First-principles data

tungsten diboride in No. 166, (10-17) surface, slab: large by learned potential, on a structure that it relaxed and DFT didn't => E_ads of H2O (MLIP energy and geometry, no DFT relaxation) -0.87 eV, E_ads of NH3 (MLIP energy and geometry, no DFT relaxation) -1.52 eV, E_ads(H2O) − E_ads(NH3) (MLIP energies, MLIP-relaxed geometry, no DFT relaxation) 0.65 eV